First-principles data

Q: What does LDA on r2SCAN+rVV10 geometries give for a freestanding HfO2 membrane with (-111) faces and 6 cation layers, derived from the monoclinic P21/c polymorph (2×1 cell, bare, doped with 1 Si for Hf per 87 Å² cell, dopants in the outermost cation layer) (remark: not checked against measurements)?
A: The E_sol (α-cristobalite in, m-HfO2 out) is 0.884 eV per Si and the change in E_vac(dopant side) − E_vac(far side) due to doping is 0.41 eV.

Q: What does r2SCAN on r2SCAN+rVV10 geometries give for a polar o-phase (Pca21) Hf0.5Zr0.5O2 (100) film with 6 layers of metal ions and vacuum on both sides (polar axis c, Hf and Zr in alternate planes, 1×2 cell, bare, doped with 1 Si for Hf per 51 Å² cell, dopants in the middle layers) (remark: not checked against measurements; includes the doped film's leaving its phase)?
A: The E_sol (α-cristobalite in, m-HfO2 out) is 0.172 eV per Si.

Task: estimate the one-shot HSE06 on r2SCAN+rVV10 orbitals and geometries result for an isolated slab with 6 metal-atom layers built from bulk P42/nmc ZrO2 in the (101) orientation (indexed on a 3.6 × 3.6 × 5.2 Å cell, bare, doped with 1 Si for Zr per 45 Å² cell, dopants in the middle layers) (remark: not checked against measurements).
Answer: E_sol (α-cristobalite in, m-ZrO2 out) 1.106 eV per Si